First-principles data

non-crystalline Te-Si (17 at.% Si, balance Te) was studied in r2SCAN+rVV10 (remark: a learned potential made the glass; this method failed its lab check; its conductivities tend to be low), where its Allen–Feldman thermal conductivity κAF at T = 100 K equals 0.109 W m⁻¹ K⁻¹, its Allen–Feldman thermal conductivity κAF at T = 150 K equals 0.113 W m⁻¹ K⁻¹, its Allen–Feldman thermal conductivity κAF at T = 200 K equals 0.115 W m⁻¹ K⁻¹, its Allen–Feldman thermal conductivity κAF at T = 250 K equals 0.116 W m⁻¹ K⁻¹, its Allen–Feldman thermal conductivity κAF at T = 400 K equals 0.117 W m⁻¹ K⁻¹ and its Allen–Feldman thermal conductivity κAF at T = 500 K equals 0.117 W m⁻¹ K⁻¹. Within r2SCAN+rVV10, amorphous Si74H26 at 1.986 g/cm³ (remark: a learned potential made the glass; this method failed its lab check; its conductivities tend to be low) is found to have an Allen–Feldman thermal conductivity κAF at T = 100 K of 0.335 W m⁻¹ K⁻¹, an Allen–Feldman thermal conductivity κAF at T = 150 K of 0.429 W m⁻¹ K⁻¹, an Allen–Feldman thermal conductivity κAF at T = 200 K of 0.485 W m⁻¹ K⁻¹, an Allen–Feldman thermal conductivity κAF at T = 250 K of 0.519 W m⁻¹ K⁻¹, an Allen–Feldman thermal conductivity κAF at T = 400 K of 0.565 W m⁻¹ K⁻¹ and an Allen–Feldman thermal conductivity κAF at T = 500 K of 0.578 W m⁻¹ K⁻¹. Within r2SCAN+rVV10, non-crystalline (Al0.67La0.33)2O3 (remark: a learned potential made the glass; this method failed its lab check; its conductivities tend to be low) is found to have an Allen–Feldman thermal conductivity κAF at T = 100 K of 0.411 W m⁻¹ K⁻¹, an Allen–Feldman thermal conductivity κAF at T = 150 K of 0.590 W m⁻¹ K⁻¹, an Allen–Feldman thermal conductivity κAF at T = 200 K of 0.723 W m⁻¹ K⁻¹, an Allen–Feldman thermal conductivity κAF at T = 250 K of 0.818 W m⁻¹ K⁻¹, an Allen–Feldman thermal conductivity κAF at T = 400 K of 0.977 W m⁻¹ K⁻¹ and an Allen–Feldman thermal conductivity κAF at T = 500 K of 1.03 W m⁻¹ K⁻¹. amorphous Ge14Se48Te38 was studied in r2SCAN+rVV10 (remark: a learned potential made the glass; this method failed its lab check; its conductivities tend to be low), where its Allen–Feldman thermal conductivity κAF at T = 600 K equals 0.128 W m⁻¹ K⁻¹. non-crystalline hafnium tantalum zirconium lanthanum oxide (Hf0.7Ta0.12Zr0.1La0.08O2.02) was studied in r2SCAN+rVV10 (remark: a learned potential made the glass; this method failed its lab check; its conductivities tend to be low), where its Allen–Feldman thermal conductivity κAF at T = 600 K equals 0.972 W m⁻¹ K⁻¹. Within r2SCAN+rVV10, non-crystalline Ge-Se-Si-Te (26 at.% Se, 24 at.% Si and 23 at.% Te, balance Ge) (remark: a learned potential made the glass; this method failed its lab check; its conductivities tend to be low) is found to have an Allen–Feldman thermal conductivity κAF at T = 600 K of 0.168 W m⁻¹ K⁻¹. Within r2SCAN+rVV10, non-crystalline aluminum hafnium lanthanum oxide (Al0.67Hf0.17La0.16O1.585) (remark: a learned potential made the glass; this method failed its lab check; its conductivities tend to be low) is found to have an Allen–Feldman thermal conductivity κAF at T = 600 K of 1.13 W m⁻¹ K⁻¹. Within r2SCAN+rVV10, non-crystalline (Ge0.54Si0.26Ti0.2)O2 (remark: a learned potential made the glass; this method failed its lab check; its conductivities tend to be low) is found to have an Allen–Feldman thermal conductivity κAF at T = 100 K of 0.403 W m⁻¹ K⁻¹, an Allen–Feldman thermal conductivity κAF at T = 150 K of 0.519 W m⁻¹ K⁻¹, an Allen–Feldman thermal conductivity κAF at T = 200 K of 0.591 W m⁻¹ K⁻¹, an Allen–Feldman thermal conductivity κAF at T = 250 K of 0.642 W m⁻¹ K⁻¹, an Allen–Feldman thermal conductivity κAF at T = 400 K of 0.731 W m⁻¹ K⁻¹ and an Allen–Feldman thermal conductivity κAF at T = 500 K of 0.762 W m⁻¹ K⁻¹. non-crystalline HfAlON (26.8 at.% Hf, 9.9 at.% Al, 52.5 at.% O and 10.7 at.% N) was studied in r2SCAN+rVV10 (remark: a learned potential made the glass; this method failed its lab check; its conductivities tend to be low), where its Allen–Feldman thermal conductivity κAF at T = 100 K equals 0.384 W m⁻¹ K⁻¹, its Allen–Feldman thermal conductivity κAF at T = 150 K equals 0.544 W m⁻¹ K⁻¹, its Allen–Feldman thermal conductivity κAF at T = 200 K equals 0.672 W m⁻¹ K⁻¹, its Allen–Feldman thermal conductivity κAF at T = 250 K equals 0.769 W m⁻¹ K⁻¹, its Allen–Feldman thermal conductivity κAF at T = 400 K equals 0.933 W m⁻¹ K⁻¹ and its Allen–Feldman thermal conductivity κAF at T = 500 K equals 0.986 W m⁻¹ K⁻¹. Within r2SCAN+rVV10, non-crystalline Si-doped HfO2 (9 cation % Si) (remark: a learned potential made the glass; this method failed its lab check; its conductivities tend to be low) is found to have an Allen–Feldman thermal conductivity κAF at T = 100 K of 0.392 W m⁻¹ K⁻¹, an Allen–Feldman thermal conductivity κAF at T = 150 K of 0.539 W m⁻¹ K⁻¹, an Allen–Feldman thermal conductivity κAF at T = 200 K of 0.651 W m⁻¹ K⁻¹, an Allen–Feldman thermal conductivity κAF at T = 250 K of 0.734 W m⁻¹ K⁻¹, an Allen–Feldman thermal conductivity κAF at T = 400 K of 0.870 W m⁻¹ K⁻¹ and an Allen–Feldman thermal conductivity κAF at T = 500 K of 0.913 W m⁻¹ K⁻¹. amorphous Si56Li29Y15 oxide was studied in r2SCAN+rVV10 (remark: a learned potential made the glass; this method failed its lab check; its conductivities tend to be low), where its Allen–Feldman thermal conductivity κAF at T = 100 K equals 0.431 W m⁻¹ K⁻¹, its Allen–Feldman thermal conductivity κAF at T = 150 K equals 0.602 W m⁻¹ K⁻¹, its Allen–Feldman thermal conductivity κAF at T = 200 K equals 0.721 W m⁻¹ K⁻¹, its Allen–Feldman thermal conductivity κAF at T = 250 K equals 0.807 W m⁻¹ K⁻¹, its Allen–Feldman thermal conductivity κAF at T = 400 K equals 0.954 W m⁻¹ K⁻¹ and its Allen–Feldman thermal conductivity κAF at T = 500 K equals 1.01 W m⁻¹ K⁻¹. non-crystalline ZTO (Sn:Zn = 80:20) was studied in r2SCAN+rVV10 (remark: a learned potential made the glass; this method failed its lab check; its conductivities tend to be low), where its Allen–Feldman thermal conductivity κAF at T = 600 K equals 0.936 W m⁻¹ K⁻¹. Within r2SCAN+rVV10, non-crystalline zinc gallium silicon oxide (Zn0.52Ga0.38Si0.1O1.29) (remark: a learned potential made the glass; this method failed its lab check; its conductivities tend to be low) is found to have an Allen–Feldman thermal conductivity κAF at T = 600 K of 0.834 W m⁻¹ K⁻¹. Within r2SCAN+rVV10, non-crystalline hafnium aluminum titanium yttrium oxide (Hf0.31Al0.3Ti0.21Y0.18O1.76) (remark: a learned potential made the glass; this method failed its lab check; its conductivities tend to be low) is found to have an Allen–Feldman thermal conductivity κAF at T = 100 K of 0.403 W m⁻¹ K⁻¹, an Allen–Feldman thermal conductivity κAF at T = 150 K of 0.593 W m⁻¹ K⁻¹, an Allen–Feldman thermal conductivity κAF at T = 200 K of 0.739 W m⁻¹ K⁻¹, an Allen–Feldman thermal conductivity κAF at T = 250 K of 0.848 W m⁻¹ K⁻¹, an Allen–Feldman thermal conductivity κAF at T = 400 K of 1.03 W m⁻¹ K⁻¹ and an Allen–Feldman thermal conductivity κAF at T = 500 K of 1.08 W m⁻¹ K⁻¹. non-crystalline Si:H (7 at.% H, 2.303 g/cm3) was studied in r2SCAN+rVV10 (remark: a learned potential made the glass; this method failed its lab check; its conductivities tend to be low), where its Allen–Feldman thermal conductivity κAF at T = 600 K equals 0.777 W m⁻¹ K⁻¹. Within r2SCAN+rVV10, non-crystalline SiAlON (31.6 at.% Si, 7.9 at.% Al, 31.5 at.% O and 29 at.% N) (remark: a learned potential made the glass; this method failed its lab check; its conductivities tend to be low) is found to have an Allen–Feldman thermal conductivity κAF at T = 600 K of 1.48 W m⁻¹ K⁻¹. amorphous Hf70Sc30 oxynitride with 50% N was studied in r2SCAN+rVV10 (remark: a learned potential made the glass; this method failed its lab check; its conductivities tend to be low), where its Allen–Feldman thermal conductivity κAF at T = 100 K equals 0.395 W m⁻¹ K⁻¹, its Allen–Feldman thermal conductivity κAF at T = 150 K equals 0.540 W m⁻¹ K⁻¹, its Allen–Feldman thermal conductivity κAF at T = 200 K equals 0.653 W m⁻¹ K⁻¹, its Allen–Feldman thermal conductivity κAF at T = 250 K equals 0.737 W m⁻¹ K⁻¹, its Allen–Feldman thermal conductivity κAF at T = 400 K equals 0.875 W m⁻¹ K⁻¹ and its Allen–Feldman thermal conductivity κAF at T = 500 K equals 0.918 W m⁻¹ K⁻¹. non-crystalline tantalum germanium oxide (Ta0.74Ge0.26O2.37) was studied in r2SCAN+rVV10 (remark: a learned potential made the glass; this method failed its lab check; its conductivities tend to be low), where its Allen–Feldman thermal conductivity κAF at T = 100 K equals 0.343 W m⁻¹ K⁻¹, its Allen–Feldman thermal conductivity κAF at T = 150 K equals 0.455 W m⁻¹ K⁻¹, its Allen–Feldman thermal conductivity κAF at T = 200 K equals 0.534 W m⁻¹ K⁻¹, its Allen–Feldman thermal conductivity κAF at T = 250 K equals 0.593 W m⁻¹ K⁻¹, its Allen–Feldman thermal conductivity κAF at T = 400 K equals 0.698 W m⁻¹ K⁻¹ and its Allen–Feldman thermal conductivity κAF at T = 500 K equals 0.734 W m⁻¹ K⁻¹. non-crystalline Se-Ge-Sb (28 at.% Ge and 17 at.% Sb, balance Se) was studied in r2SCAN+rVV10 (remark: a learned potential made the glass; this method failed its lab check; its conductivities tend to be low), where its Allen–Feldman thermal conductivity κAF at T = 600 K equals 0.170 W m⁻¹ K⁻¹. Within r2SCAN+rVV10, non-crystalline zinc indium gallium silicon oxide (Zn0.46In0.2Ga0.17Si0.17O1.355) (remark: a learned potential made the glass; this method failed its lab check; its conductivities tend to be low) is found to have an Allen–Feldman thermal conductivity κAF at T = 600 K of 0.747 W m⁻¹ K⁻¹. Within r2SCAN+rVV10, non-crystalline aluminum hafnium strontium oxide (Al0.75Hf0.15Sr0.1O1.525) (remark: a learned potential made the glass; this method failed its lab check; its conductivities tend to be low) is found to have an Allen–Feldman thermal conductivity κAF at T = 100 K of 0.400 W m⁻¹ K⁻¹, an Allen–Feldman thermal conductivity κAF at T = 150 K of 0.610 W m⁻¹ K⁻¹, an Allen–Feldman thermal conductivity κAF at T = 200 K of 0.774 W m⁻¹ K⁻¹, an Allen–Feldman thermal conductivity κAF at T = 250 K of 0.897 W m⁻¹ K⁻¹, an Allen–Feldman thermal conductivity κAF at T = 400 K of 1.11 W m⁻¹ K⁻¹ and an Allen–Feldman thermal conductivity κAF at T = 500 K of 1.17 W m⁻¹ K⁻¹. Within r2SCAN+rVV10, non-crystalline SiZrON (31.6 at.% Si, 3.9 at.% Zr, 51.6 at.% O and 12.9 at.% N) (remark: a learned potential made the glass; this method failed its lab check; its conductivities tend to be low) is found to have an Allen–Feldman thermal conductivity κAF at T = 100 K of 0.415 W m⁻¹ K⁻¹, an Allen–Feldman thermal conductivity κAF at T = 150 K of 0.593 W m⁻¹ K⁻¹, an Allen–Feldman thermal conductivity κAF at T = 200 K of 0.721 W m⁻¹ K⁻¹, an Allen–Feldman thermal conductivity κAF at T = 250 K of 0.816 W m⁻¹ K⁻¹, an Allen–Feldman thermal conductivity κAF at T = 400 K of 0.988 W m⁻¹ K⁻¹ and an Allen–Feldman thermal conductivity κAF at T = 500 K of 1.05 W m⁻¹ K⁻¹. non-crystalline tin silicon indium oxide (Sn0.56Si0.23In0.21O1.895) was studied in r2SCAN+rVV10 (remark: a learned potential made the glass; this method failed its lab check; its conductivities tend to be low), where its Allen–Feldman thermal conductivity κAF at T = 600 K equals 0.781 W m⁻¹ K⁻¹. non-crystalline hafnium strontium oxide (Hf0.57Sr0.43O1.57) was studied in r2SCAN+rVV10 (remark: a learned potential made the glass; this method failed its lab check; its conductivities tend to be low), where its Allen–Feldman thermal conductivity κAF at T = 100 K equals 0.379 W m⁻¹ K⁻¹, its Allen–Feldman thermal conductivity κAF at T = 150 K equals 0.494 W m⁻¹ K⁻¹, its Allen–Feldman thermal conductivity κAF at T = 200 K equals 0.574 W m⁻¹ K⁻¹, its Allen–Feldman thermal conductivity κAF at T = 250 K equals 0.630 W m⁻¹ K⁻¹, its Allen–Feldman thermal conductivity κAF at T = 400 K equals 0.715 W m⁻¹ K⁻¹ and its Allen–Feldman thermal conductivity κAF at T = 500 K equals 0.740 W m⁻¹ K⁻¹.